Simulation summary

Calculations on Mg5Ag2Ga12 [C2/m] with r²SCAN yield a N_4d(EF) of Ag in states/(eV·Ag atom) of 0.079, a N_4s(EF) of Ga in states/(eV·Ga atom) of 0.10 and a N_4p(EF) of Ga in states/(eV·Ga atom) of 0.30.
Calculations on La3NiAl4 [Pmmn] with r²SCAN yield a N_5d(EF) of La in states/(eV·La atom) of 0.85, a N_4f(EF) of La in states/(eV·La atom) of 0.087, a N_3d(EF) of Ni in states/(eV·Ni atom) of 0.41 and a N_3p(EF) of Al in states/(eV·Al atom) of 0.35.
With r2SCAN+rVV10, we obtain for La6MnSb15 [Imm2] a N_5d(EF) of La in states/(eV·La atom) of 0.15, a N_4f(EF) of La in states/(eV·La atom) of 0.052, a N_3d(EF) of Mn in states/(eV·Mn atom) of 0.34, a N_5s(EF) of Sb in states/(eV·Sb atom) of 0.037 and a N_5p(EF) of Sb in states/(eV·Sb atom) of 0.27.
With r²SCAN, we obtain for PrNi12B6 [Cmc2_1] a N_5d(EF) of Pr in states/(eV·Pr atom) of 0.48, a N_3d(EF) of Ni in states/(eV·Ni atom) of 0.48 and a N_2p(EF) of B in states/(eV·B atom) of 0.25.
With r²SCAN, we obtain for La2Ni4ZnGe3 [P-4m2] a N_5d(EF) of La in states/(eV·La atom) of 0.66, a N_4f(EF) of La in states/(eV·La atom) of 0.077, a N_3d(EF) of Ni in states/(eV·Ni atom) of 0.61, a N_3d(EF) of Zn in states/(eV·Zn atom) of 0.012, a N_4s(EF) of Ge in states/(eV·Ge atom) of 0.032 and a N_4p(EF) of Ge in states/(eV·Ge atom) of 0.45.
Calculations on CuAuSi [F-43m] with r²SCAN yield a N_3d(EF) of Cu in states/(eV·Cu atom) of 0.14, a N_5d(EF) of Au in states/(eV·Au atom) of 0.15 and a N_3p(EF) of Si in states/(eV·Si atom) of 0.52.
With r²SCAN, we obtain for Th2Ge [I4/mcm] a N_6d(EF) of Th in states/(eV·Th atom) of 0.54, a N_5f(EF) of Th in states/(eV·Th atom) of 0.16, a N_4s(EF) of Ge in states/(eV·Ge atom) of 0.018 and a N_4p(EF) of Ge in states/(eV·Ge atom) of 0.16.
With r²SCAN, we obtain for Hf4AlGe [I422] a N_5d(EF) of Hf in states/(eV·Hf atom) of 0.69, a N_3p(EF) of Al in states/(eV·Al atom) of 0.29, a N_4s(EF) of Ge in states/(eV·Ge atom) of 0.006 and a N_4p(EF) of Ge in states/(eV·Ge atom) of 0.12.
Calculations on Y2Ru3Ge [R-3m] with r²SCAN yield a N_4d(EF) of Y in states/(eV·Y atom) of 0.46, a N_4d(EF) of Ru in states/(eV·Ru atom) of 0.84, a N_4s(EF) of Ge in states/(eV·Ge atom) of 0.036 and a N_4p(EF) of Ge in states/(eV·Ge atom) of 0.29.
With r²SCAN, we obtain for LaCuAuSi2 [I-4m2] a N_5d(EF) of La in states/(eV·La atom) of 0.37, a N_4f(EF) of La in states/(eV·La atom) of 0.080, a N_3d(EF) of Cu in states/(eV·Cu atom) of 0.10, a N_5d(EF) of Au in states/(eV·Au atom) of 0.077 and a N_3p(EF) of Si in states/(eV·Si atom) of 0.25.
Calculations on CrRh6Ir2 [C2/m] with r²SCAN yield a N_3d(EF) of Cr in states/(eV·Cr atom) of 0.92, a N_4d(EF) of Rh in states/(eV·Rh atom) of 1.00 and a N_5d(EF) of Ir in states/(eV·Ir atom) of 1.07.
Calculations on Li3Ag2Ge3 [Pn-3m] with r²SCAN yield a N_4d(EF) of Ag in states/(eV·Ag atom) of 0.066, a N_4s(EF) of Ge in states/(eV·Ge atom) of 0.035 and a N_4p(EF) of Ge in states/(eV·Ge atom) of 0.29.
With r²SCAN, we obtain for Rh5Pt6Zn [Immm] a N_4d(EF) of Rh in states/(eV·Rh atom) of 1.64, a N_5d(EF) of Pt in states/(eV·Pt atom) of 0.96 and a N_3d(EF) of Zn in states/(eV·Zn atom) of 0.017.
Calculations on Pd5CuAu6 [Immm] with r²SCAN yield a N_4d(EF) of Pd in states/(eV·Pd atom) of 0.58, a N_3d(EF) of Cu in states/(eV·Cu atom) of 0.10 and a N_5d(EF) of Au in states/(eV·Au atom) of 0.13.
With r²SCAN, we obtain for PuZrN2Te [P21/m] a N_6d(EF) of Pu in states/(eV·Pu atom) of 0.013, a N_5f(EF) of Pu in states/(eV·Pu atom) of 0.39, a N_4d(EF) of Zr in states/(eV·Zr atom) of 0.015, a N_2p(EF) of N in states/(eV·N atom) of 0.008, a N_5s(EF) of Te in states/(eV·Te atom) of 0.001 and a N_5p(EF) of Te in states/(eV·Te atom) of 0.054.
Calculations on Mg3Ag3Ga2 [P-62m] with r²SCAN yield a N_4d(EF) of Ag in states/(eV·Ag atom) of 0.031, a N_4s(EF) of Ga in states/(eV·Ga atom) of 0.064 and a N_4p(EF) of Ga in states/(eV·Ga atom) of 0.47.
Calculations on CuAgIn [Ima2] with r²SCAN yield a N_3d(EF) of Cu in states/(eV·Cu atom) of 0.049, a N_4d(EF) of Ag in states/(eV·Ag atom) of 0.031, a N_5s(EF) of In in states/(eV·In atom) of 0.061 and a N_5p(EF) of In in states/(eV·In atom) of 0.26.
With r2SCAN+rVV10, we obtain for Pu3Br7F [Cm] a N_6d(EF) of Pu in states/(eV·Pu atom) of 0.052, a N_5f(EF) of Pu in states/(eV·Pu atom) of 2.49, a N_4p(EF) of Br in states/(eV·Br atom) of 0.036 and a N_2p(EF) of F in states/(eV·F atom) of 0.019.
Calculations on TlAg2AsSe4 [I222] with r2SCAN+rVV10 yield a N_6s(EF) of Tl in states/(eV·Tl atom) of 0.00, a N_6p(EF) of Tl in states/(eV·Tl atom) of 0.012, a N_4d(EF) of Ag in states/(eV·Ag atom) of 0.005, a N_4s(EF) of As in states/(eV·As atom) of 0.032, a N_4p(EF) of As in states/(eV·As atom) of 0.001 and a N_4p(EF) of Se in states/(eV·Se atom) of 0.029.
Calculations on Fe3AsN [I4/mcm] with r²SCAN yield a N_3d(EF) of Fe in states/(eV·Fe atom) of 0.62, a N_4s(EF) of As in states/(eV·As atom) of 0.043, a N_4p(EF) of As in states/(eV·As atom) of 0.17 and a N_2p(EF) of N in states/(eV·N atom) of 0.18.
Calculations on Sc2Rh2Au [P4/mbm] with r²SCAN yield a N_3d(EF) of Sc in states/(eV·Sc atom) of 0.44, a N_4d(EF) of Rh in states/(eV·Rh atom) of 0.41 and a N_5d(EF) of Au in states/(eV·Au atom) of 0.12.
With r²SCAN, we obtain for Ni7SnAs2 [I4/mmm] a N_3d(EF) of Ni in states/(eV·Ni atom) of 0.56, a N_5s(EF) of Sn in states/(eV·Sn atom) of 0.049, a N_5p(EF) of Sn in states/(eV·Sn atom) of 0.29, a N_4s(EF) of As in states/(eV·As atom) of 0.029 and a N_4p(EF) of As in states/(eV·As atom) of 0.32.
Calculations on Fe2Rh9Ir [P4/mmm] with r²SCAN yield a N_3d(EF) of Fe in states/(eV·Fe atom) of 0.49, a N_4d(EF) of Rh in states/(eV·Rh atom) of 0.94 and a N_5d(EF) of Ir in states/(eV·Ir atom) of 1.25.
With r²SCAN, we obtain for Hf2CoAl8 [P4/mmm] a N_5d(EF) of Hf in states/(eV·Hf atom) of 0.50, a N_3d(EF) of Co in states/(eV·Co atom) of 0.40 and a N_3p(EF) of Al in states/(eV·Al atom) of 0.16.